We ran r2SCAN shifted to the HSE06 gap on CsSb4F13 in I-4 and found that its refractive index in the long-wavelength limit is 1.63, its high-frequency dielectric constant is 2.66, its refractive index at 589 nm is 1.65, its long-wavelength birefringence is 0.022, its birefringence at 589 nm is 0.025 and its Abbe value is 41. When Ag₂RuF₈ in C2/m, no. 12 is calculated with r2SCAN, the nearest-neighbour Ru–F distance is 1.87 Å and the nearest-neighbour Ag–F distance is 2.20 Å. We ran r2SCAN on Rh₇Al₃ in C2/m, no. 12 and found that its imaginary part of the interband dielectric function at 0.5 eV is 110, its imaginary part of the interband dielectric function at 0.75 eV is 77, its imaginary part of the interband dielectric function at 1 eV is 62, its imaginary part of the interband dielectric function at 1.25 eV is 46, its imaginary part of the interband dielectric function at 1.5 eV is 39 and its imaginary part of the interband dielectric function at 2 eV is 28. When DyNi₄As₂ in P4₂/mnm, no. 136 is calculated with r2SCAN, the real part of the relative permittivity at 633 nm is -2.3 and the imaginary part of the dielectric function at 633 nm is 15. When BaMgZn in C2/m, no. 12 is calculated with r2SCAN, the nearest-neighbour Zn–Zn distance is 2.60 Å, the nearest-neighbour Mg–Zn distance is 2.74 Å and the nearest-neighbour Ba–Zn distance is 3.36 Å. We ran r2SCAN on Ba₅Mg₄In in P4/mmm, no. 123 and found that its nearest-neighbour Ba–In distance is 3.68 Å and its nearest-neighbour Ba–Mg distance is 3.78 Å. We ran r2SCAN on Ca6Pd3Ag in P21/m and found that its nearest-neighbour Pd–Pd distance is 2.82 Å, its nearest-neighbour Ca–Pd distance is 2.85 Å and its nearest-neighbour Pd–Ag distance is 2.86 Å. When Pd₁₂Cu₆Bi in R3̄, no. 148 is calculated with r2SCAN, the V_zz at the Cu nucleus is 0.62 ×10²¹ V/m², the quadrupole asymmetry parameter for copper is 0.68, the Cu NQCC (absolute value) is 3.31 MHz, the Cu NQR frequency ν_NQR (highest line) is 1.78 MHz, the V_zz at the Bi nucleus is 7.76 ×10²¹ V/m² and the quadrupole asymmetry parameter for bismuth is 0.00. When C16H13IN2S in P-1 is calculated with r2SCAN+rVV10, the m*_DOS (electrons) is 6.3 m_0, the 300 K effective density of conduction-band states N_C is 4e+20 cm⁻³, the energy separation to the next conduction band is 0.20 eV, the effective mass of holes is 16 m_0, the m_dh* is 11 m_0 and the effective density of states at the valence band edge at 300 K is 9e+20 cm⁻³. We ran r2SCAN+rVV10 shifted to the HSE06 gap on TlNpH₂F₈ in P1̄, no. 2 and found that its refractive index in the long-wavelength limit is 1.59, its high-frequency dielectric constant is 2.53, its refractive index at 589 nm is 1.61, its long-wavelength birefringence is 0.082, its birefringence at 589 nm is 0.089 and its Abbe value is 44. We ran r2SCAN on Ba₂Pd₃ZnGa₄ in P4̄m2, no. 115 and found that its spectral reflectance R(λ) at 450 nm is 56 %, its spectral reflectance R(λ) at 550 nm is 70 %, its spectral reflectance R(λ) at 633 nm is 66 % and its spectral reflectance R(λ) at 650 nm is 67 %. We ran r2SCAN+rVV10 on PuBrCl in P3m1 and found that its optical absorption per unit volume of a small spherical particle in water between 400 and 700 nm is 13 μm²/μm³ and its optical absorption per unit volume of a small spherical particle in water between 700 and 1350 nm is 16 μm²/μm³. When Na₂OsF₆ in P3̄1m, no. 162 is calculated with r2SCAN, the formation energy per atom is -2.4 eV/atom. When Sc₂Fe₂In in C2/m, no. 12 is calculated with r2SCAN, the average partial charge on scandium by Bader partitioning is 1.36 e, the average partial charge on iron by Bader partitioning is -0.89 e and the average partial charge on indium by Bader partitioning is -0.93 e. We ran r2SCAN on TiRuSn in Pnma and found that its nearest-neighbour Ti–Ru distance is 2.55 Å and its nearest-neighbour Ru–Sn distance is 2.67 Å. We ran r2SCAN on Sr₃Zn₄Al₄ in I4̄3m, no. 217 and found that its V_zz at the Sr nucleus is -6.73 ×10²¹ V/m², its quadrupole asymmetry parameter for strontium is 0.00, its Sr NQCC (absolute value) is 49.6 MHz, its Sr NQR frequency ν_NQR (highest line) is 8.27 MHz, its V_zz at the Zn nucleus is -1.68 ×10²¹ V/m² and its quadrupole asymmetry parameter for zinc is 0.00. We ran r2SCAN on Ti2PtCu2AuZn2 in P-4m2 and found that its n(Au 5d) per atom summed over filled states is 9.6, its occupied Au 5d band center relative to the Fermi level is -5.59 eV, its n(Zn 3d) per atom summed over filled states is 10 and its occupied Zn 3d band center relative to the Fermi level is -7.46 eV. We ran r2SCAN on V₈N in P4₂/mnm, no. 136 and found that its average partial charge on vanadium by Bader partitioning is 0.22 e and its average partial charge on nitrogen by Bader partitioning is -1.79 e. We ran r2SCAN on Mg₂Rh₂In₃ in C2/m, no. 12 and found that its atomic volume is 20 Å3/atom. When MgV4O10 in P-1 is calculated with r2SCAN+U, the Weiss temperature is 26 K. As measured, HgI2 (P42/nmc) has a refractive index of 2.748 (red tetragonal, at 589 nm, in the basal plane) and a refractive index of 2.455 (red tetragonal, along c). We ran r2SCAN shifted to the HSE06 gap+SOC on α-mercury diiodide and found that its refractive index for 589 nm light polarised normal to the c axis is 2.65 and its refractive index along the c axis at 589 nm is 2.73. We ran r2SCAN on BaMg in Imma, no. 74 and found that its spectral reflectance R(λ) at 450 nm is 56 %, its spectral reflectance R(λ) at 550 nm is 51 %, its spectral reflectance R(λ) at 633 nm is 52 % and its spectral reflectance R(λ) at 650 nm is 53 %. We ran r2SCAN on TaPt₆In in P4/mmm, no. 123 and found that its atomic volume is 16 Å3/atom. We ran r2SCAN+rVV10 shifted to the HSE06 gap on C₈H₆S₂ in P2₁/c, no. 14 and found that its refractive index in the long-wavelength limit is 1.96, its high-frequency dielectric constant is 3.84, its refractive index at 589 nm is 2.07, its long-wavelength birefringence is 0.521, its birefringence at 589 nm is 0.696 and its Abbe value is 9.6. When LiCa₂AcSe₄ in P2/m, no. 10 is calculated with r2SCAN+rVV10, the average volume of lithium atoms by Bader partitioning is 4.6 Å^3, the average volume of calcium atoms by Bader partitioning is 14.0 Å^3, the average volume of actinium atoms by Bader partitioning is 24.9 Å^3 and the average volume of selenium atoms by Bader partitioning is 39.9 Å^3. When Ca₂Sn₂As₃ in C2/m, no. 12 is calculated with r2SCAN+rVV10, the perceptual lightness L* is 68, the a* (CIELAB colour) is 0.00, the b* coordinate in CIELAB colour space is -4 and the CIELAB chroma C* is 4. We ran HSE06 on UPu₂S₅ in Pnma, no. 62 and found that its theoretical smallest direct gap is 1.29 eV. We ran r2SCAN+U on Na2UNbO6 in P4mm and found that its m*_DOS (electrons) is 9.9 m_0, its 300 K effective density of conduction-band states N_C is 7.8e+20 cm⁻³, its energy of the next same-spin conduction band above the lowest conduction band is 0.00 eV, its m_dh* is 32 m_0, its effective density of states at the valence band edge at 300 K is 4.6e+21 cm⁻³ and its separation of the two highest valence bands in the VBM spin channel is 1.05 eV. When K2Ca(SO4)2 in R-3m is calculated with r2SCAN, the n(K 3p) per atom summed over filled states is 6.0, the centroid of the occupied K 3p PDOS (E_VBM = 0) is -10.95 eV, the n(S 3p) per atom summed over filled states is 1.2, the centroid of the occupied S 3p PDOS (E_VBM = 0) is -5.78 eV, the n(O 2p) per atom summed over filled states is 5.0 and the centroid of the occupied O 2p PDOS (E_VBM = 0) is -2.53 eV. When C₁₅H₁₀ClNO₄S in P1̄, no. 2 is calculated with HSE06, the theoretical band-gap energy is 2.7 eV. When Mg₅NiO₆ in C2/m, no. 12 is calculated with r2SCAN+U, the Pugh's ductility index (B/G) is 1.33, the longitudinal wave speed c_L is 9.18 km s⁻¹, the transverse acoustic velocity is 5.63 km s⁻¹, the Debye-averaged speed of sound is 6.21 km s⁻¹, the Debye temperature T_D is 881 K and the minimum lattice thermal conductivity is 2.6 W/(m·K). When C₄H₁₄Cl₂N₂OV in C2/c, no. 15 is calculated with HSE06, the largest magnitude of the magnetisation integrated over one V-centred atomic sphere is 0.69 μB and the largest magnitude of the magnetisation integrated over one O-centred atomic sphere is 0.10 μB.